DFT results

RPBE ΔSCF on r²SCAN+rVV10 geometries predicts that a surface Rh atom (bonded to 9 Rh, and to C of the adsorbate; 0.1 Å above the adsorbate-free surface's top heavy atom; one of 3 alike) beside intact adsorbed CO on bare Rh(111) (coverage 1.01 per nm²) has a Rh 3d5/2 core-level binding energy relative to E_F (calibrated against one experimental peak) of 306.88 eV and a Rh 3d5/2 chemical shift referenced to the substrate's own Rh 3d5/2 line of -0.34 eV.